Simulation summary

We ran DFT-HSE06 on the strontium silver fluoride SrAg7F12 (Cm, monoclinic) and found that its computed electronic band gap is 0.00 eV.
We ran r2SCAN+rVV10 on C6H8AuN3 (C2/m, monoclinic) and found that its H 1s orbital occupancy per atom is 0.6 and its centroid of the occupied H 1s PDOS (E_VBM = 0) is -7.02 eV.
When C2H6MgO6 (P21/c) is calculated with r2SCAN+rVV10, the energy spacing of the two uppermost valence bands is 0.00 eV.
When HfTiMn2 intermetallic (P4/mmm, tetragonal) is calculated with DFT-r2SCAN, the real relative permittivity (n² − k²) at 633 nm is 0.47 and the ε2 at 633 nm is 11.
When CaPb2TeO6 (P2_1/c, monoclinic) is calculated with DFT-r2SCAN, the average Ca Bader charge is 1.61 e, the average Pb Bader charge is 1.40 e, the average Te Bader charge is 3.42 e and the average O Bader charge is -1.31 e.
When potassium metatitanate (Cmcm, orthorhombic) is calculated with DFT-r2SCAN, the EFG tensor eigenvalue Vzz for K is -1.84 ×10²¹ V/m², the asymmetry parameter of the electric field gradient at K is 0.30, the absolute value of eQV_zz/h at the potassium nucleus is 2.68 MHz, the highest-frequency K NQR line is 1.36 MHz, the EFG tensor eigenvalue Vzz for Ti is 1.75 ×10²¹ V/m² and the asymmetry parameter of the electric field gradient at Ti is 0.63.
We ran DFT-r2SCAN on ZrRhIn intermetallic (P-62m, hexagonal) and found that its average QTAIM atomic volume of Zr is 14.7 Å3, its average QTAIM atomic volume of Rh is 22.2 Å3 and its average QTAIM atomic volume of In is 19.5 Å3.
We ran r2SCAN+rVV10 on the cesium thallium silver chloride CsTlAg2Cl4 (I222, orthorhombic) and found that its average Cs Bader charge is 0.85 e, its average Tl Bader charge is 0.75 e, its average Ag Bader charge is 0.52 e and its average Cl Bader charge is -0.66 e.
When magnesium dititanate (P2_1, monoclinic) is calculated with DFT-r2SCAN, the Ti–O nearest-neighbor distance is 1.79 Å and the Mg–O nearest-neighbor distance is 1.98 Å.
When C10H10Cl6CoN2 (P-1) is calculated with r2SCAN+rVV10, the EFG tensor eigenvalue Vzz for Co is 1.02 ×10²¹ V/m², the asymmetry parameter of the electric field gradient at Co is 0.90, the absolute value of eQV_zz/h at the cobalt nucleus is 10.4 MHz and the highest-frequency Co NQR line is 2.03 MHz.
When the nickel palladium silicide Ni7PdSi8 (P-1, triclinic) is calculated with DFT-r2SCAN, the Ni–Si nearest-neighbor distance is 2.24 Å and the Pd–Si nearest-neighbor distance is 2.36 Å.
When LaNi4Sn2 intermetallic (I4/mcm, tetragonal) is calculated with DFT-r2SCAN, the La 5d orbital occupancy per atom is 2.3, the band center ε_5d − EF of occupied La states is -2.59 eV, the La 4f orbital occupancy per atom is 0.2, the band center ε_4f − EF of occupied La states is -1.69 eV, the Ni 3d orbital occupancy per atom is 8.9 and the band center ε_3d − EF of occupied Ni states is -1.75 eV.
When the barium platinum gold sulfide Ba6PtAu2S (R3, rhombohedral) is calculated with DFT-r2SCAN, the electronic density of states N(EF) with SO coupling is 0.54 per eV per atom.
When the tantalum niobium antimonide Ta2NbSb (Ama2, orthorhombic) is calculated with DFT-r2SCAN, the bulk modulus B0 is 193 GPa.
We ran DFT-r2SCAN on the barium copper fluoride Ba2CuF7 (C2/c, monoclinic) and found that its elastic constant C44 is 19.6 GPa, its elastic constant C55 is 16.2 GPa, its elastic constant C66 is 29.0 GPa, its elastic constant C15 is 8.5 GPa, its elastic constant C25 is -0.6 GPa and its elastic constant C35 is -7.6 GPa.
We ran r2SCAN+rVV10 on the potassium gallium chloride K3GaCl6 (Cmc2_1, orthorhombic) and found that its average QTAIM atomic volume of K is 21.6 Å3, its average QTAIM atomic volume of Ga is 11.0 Å3 and its average QTAIM atomic volume of Cl is 37.1 Å3.